DFT results

| Formula | Space group | Theory | Remark | Formation energy [eV atom⁻¹] |
|---|---|---|---|---|
| TaMoCo5Pt | C2, #5 | PET-OMat-S (machine-learned potential) | - | -0.22 |
| In4AlN3P2 | Cm, #8 | DFT-PBEsol | - | -0.16 |
| Ba2Hf13O22 | Cmce, #64 | DFT-PBEsol | - | -3.02 |
| Hf3Si4C2Ge5 | R3m, #160 | DFT-PBEsol | - | 0.18 |
| BiGaSeO6 | P312 | hybrid DFT (HSE06) | doubtful: two programs disagree under PBEsol | -1.15 |
| MgPb2Sn2Te5 | R3m, #160 | DFT (r2SCAN) | - | -0.49 |
| ReMo2PtSe8 | P2/m, #10 | r2SCAN+rVV10 | - | -0.30 |
| Ag2HgSiSSe3 | Cm | hybrid DFT (HSE06) | - | -0.38 |
| LaFeNb2O7Br | P4/mmm, #123 | DFT (r2SCAN) | - | -2.81 |
| SbSe2 | R-3m, #166 | vdW-DF-cx | doubtful: it includes the strain energy of another functional's geometry | -0.15 |
| SrMg2V2O8 | R3m, #160 | r2SCAN-L | - | -2.64 |
| CaAgAuSiTe3Se | P1, #1 | hybrid DFT (HSE06) | - | -0.59 |